{"formula": "β-N4Si3", "case": "Mn atom occupying a Si lattice site (Mn(Si)), charge -2, spin 5/2, about Cs symmetry, nucleus: Mn with 4 N at 1.97 to 1.99 Å, part of the defect and with the most spin", "xc": "hybrid DFT (HSE06)", "remark": "transition-metal guests' couplings missed their lab check; the orbital term is left out, and may be large", "⁵⁵Mn isotropic hyperfine coupling constant [MHz]": -111, "⁵⁵Mn anisotropic hyperfine coupling b (A∥ = a + 2b) [MHz]": -1.20}
{"formula": "m-HfO2", "case": "Mn atom occupying a Hf lattice site (Mn(Hf)), charge -1, spin 2, about C1 symmetry, nucleus: Mn with 6 O at 1.88 to 2.26 Å, part of the defect and with the most spin", "xc": "DD-PBE0 on HSE06 geometries", "remark": "transition-metal guests' couplings missed their lab check; the orbital term is left out, and may be large", "⁵⁵Mn isotropic hyperfine coupling constant [MHz]": -132, "⁵⁵Mn anisotropic hyperfine coupling b (A∥ = a + 2b) [MHz]": 30.5}
{"formula": "4H-SiC", "sg": "P63mc", "case": "Mn on Si's site, 4H polytype, charge 0, spin 3/2, on the hexagonal site of Si, about C3v symmetry, nucleus: Mn with 4 C at 1.96 to 2.00 Å, part of the defect and with the most spin", "xc": "PBEsol on HSE06 geometries", "remark": "transition-metal guests' couplings missed their lab check; may be spin-contaminated; the orbital term is left out, and may be large", "⁵⁵Mn isotropic hyperfine coupling constant [MHz]": -66.5, "⁵⁵Mn anisotropic hyperfine coupling b (A∥ = a + 2b) [MHz]": 29.7}
{"formula": "diamond cubic Si", "sg": "Fd-3m", "case": "interstitial Mn, charge +2, spin 5/2, about Td symmetry, nucleus: Mn with 10 Si at 2.48 to 2.77 Å, part of the defect and with the most spin", "xc": "hybrid DFT (HSE06)", "remark": "transition-metal guests' couplings missed their lab check; the orbital term is left out, and may be large", "⁵⁵Mn isotropic hyperfine coupling constant [MHz]": -92.4, "⁵⁵Mn anisotropic hyperfine coupling b (A∥ = a + 2b) [MHz]": 0.00}